Computed values

| crystal | symmetry | theory | bulk modulus B$_0$ [GPa] |
|---|---|---|---|
| RuSn$_2$ | Fm$\bar{3}$m, no. 225 | r²SCAN | 117 |
| Al$_2$Fe$_3$Ga | P$\bar{3}$m1, no. 164 | PBEsol | 192 |